Calculations on CoFe3Mn(010) (Imm2) (3.5 Å slab) with HSEsol yield a calculated band gap of 0.00 eV.

Calculations on VCuAl (P4/nmm) with GGA-PBEsol yield a density of states N(E) averaged over approximately EF ± 0.2 eV of 0.543 states/eV per atom, an isotropic shear modulus μ (Hill approximation) of 78.43 GPa, an isotropic Young's modulus in the Voigt–Reuss–Hill (VRH) scheme of 200.7 GPa, an elastic constant C11 of 212.8 GPa, an elastic constant C12 of 137.4 GPa and an elastic constant C13 of 106.4 GPa.

Calculations on CmO (Fm-3m) with WC (remark: not the ground state) yield a maximum local spin moment of 6.318 Bohr magnetons.

With AM05, we obtain for neutral antisite In on the K sublattice (site 1 of 2) in In2K3Br5 (I4/mmm) (30-atom simulation cell, with respect to the elemental phases) (remark: doubtful: it includes the strain energy of another functional's geometry) an E_f of 2.43 eV.

Calculations on P at the Te position in Al2CuAgTe4 (I-4) (on 1 of 16 sublattice sites) with r²SCAN yield a substitutional energy of 0.83 eV.

Calculations on GaInS3 (Cmc2_1) with BEEF-vdW yield a ΔEf of -0.68 eV atom⁻¹.

With HSE, we obtain for AuAg2RbSe2 (C2/m) a bulk modulus of 10 GPa.

Calculations on VNb2Ti(110) (F-43m) (4.5 Å slab) with BEEF-vdW (remark: doubtful: it includes the strain energy of another functional's geometry) yield a surface formation energy of 2.07 J m-2.

Calculations on Eu2O2S(11-20) (P-3m1) (3.8 Å slab) with r²SCAN yield a total magnetic moment per atom of 2.40 μ_B/atom.

Calculations on an ultrathin sheet of Pt2TiHfSe8 (C2) (1 ML) with HISS (remark: doubtful: the result may have an error that comes from the set-up or the analysis) yield a VBM depth below vacuum of 6.14 eV.

With vdW-DF, we obtain for the (101) surface of TiBi4 (P4/mcc) (8.9 Å film) a calculated band gap of 0.00 eV.

Calculations on the (11-20) surface of RuNi (P3m1) (7.9 Å film) with GGA-PBEsol yield a vacuum work function of 4.61 eV.

Calculations on Sn4Au2Sr3 (C2/m) with r²SCAN yield a ΔEf of -0.70 eV atom⁻¹.

With GGA-PBEsol, we obtain for AuCoIr2La6 (R3) a density of states N(E) averaged over approximately EF ± 0.4 eV of 0.791 states/eV per atom.

With MACE-MPA-0 (machine-learned potential), we obtain for the (11-20) surface of PbSnSSe (R3m) (6.3 Å film) (remark: doubtful: the cells may differ in a second way, such as a distortion that only some of them made, so their differences needn't come from the stated change) a surface formation energy of 0.35 J m-2.

With HSE, we obtain for Hf at the Cu position in Cu2BaO2 (I4_1/amd) (on 1 of 12 sublattice sites) a calculated occupied-unoccupied gap of 0.000 eV.

With GGA-PBEsol, we obtain for Nb at the W position in W2ZnLa2Ba2O12 (R-3) (on 1 of 4 sublattice sites) a M_tot per cell of 0.997 Bohr magnetons and a maximum local spin moment of 0.140 Bohr magnetons.

With BEEF-vdW, we obtain for Al9Nb2Ta(100) (C2/m) (8.5 Å slab) (remark: doubtful: it includes the strain energy of another functional's geometry) a surface formation energy of 2.37 J m-2.

With r²SCAN, we obtain for a neutral Pb vacancy (site 2 of 7) in Pb7S5SeTe (Imm2) (28-atom simulation cell, with respect to the elemental phases) an E_f of 2.34 eV.

With LDA, we obtain for AgAuMg2(110) (Fm-3m) (13.9 Å slab) a vacuum work function of 4.34 eV.

Calculations on Ag2GeSSe2(010) (Cmc2_1) (3.6 Å slab) with r²SCAN yield a VBM depth below vacuum of 5.51 eV.

With optB88-vdW, we obtain for Li at the Pd position in hexagonal palladium monotelluride (on 1 of 16 sublattice sites) a density of states N(E) averaged over approximately EF ± 0.4 eV of 0.525 states/eV per atom.

With r²SCAN, we obtain for Y4IrTe3 (Cmmm) a lattice constant a of 8.846 Å, a cell length b of 12.31 Å and a unit-cell parameter c of 4.217 Å.

With r²SCAN, we obtain for AgZrHf(110) (P4/mmm) (6.8 Å slab) an average nearest-neighbor distance of 2.922 Å, a height difference between the highest and lowest nuclei in the film of 4.495 Å and a shortest interatomic distance of 2.880 Å.